Computed values

When In2NP (P3m1, trigonal) is calculated with HSEsol, the calculated band gap Eg is 0.00 eV.